First-principles data

N on O's site with added H near the interface of amorphous Al2O3 on amorphous InGaZn4O7, 0.3 Å into the amorphous Al2O3 from interface 1; TASK (remark: one site in one model; shallow levels aren't counted; a charge that is stable in HSE06 wasn't tried in r2SCAN); stable charge with the Fermi level at the VBM of amorphous InGaZn4O7 1 e; stable charge with the Fermi level at the CBM of amorphous InGaZn4O7 0.00 e
Ag interstitial near the amorphous HfO2/amorphous InGaZn4O7 interface, 3.7 Å into the amorphous InGaZn4O7 from interface 2, bonded to 4 O at charge +5, bonded to 3 O + 3 Zn at charge +1; HSE (remark: one site in one model; shallow levels aren't counted; includes a wider rearrangement of the stack; the defect moves or rebonds away from this site; its depth differs with its charge); stable charge with the Fermi level at the VBM of amorphous InGaZn4O7 5 e; stable charge with the Fermi level at the CBM of amorphous InGaZn4O7 1 e